crystal, space group, case, theory, result
Cu6Sn, No. 166, -, GGA-PBEsol, "near-Fermi-level density of states (DOS, window half-width ≈ 0.2 eV) 0.295 states/eV per atom"
NpRh2Ge2, No. 139, "(110) biaxial strain, ε = +1%", r²SCAN, "near-Fermi-level density of states (DOS, window half-width ≈ 0.2 eV) 0.551 states/eV per atom; near-EF spin polarization 22.62 %; maximum local spin moment 3.917 Bohr magnetons"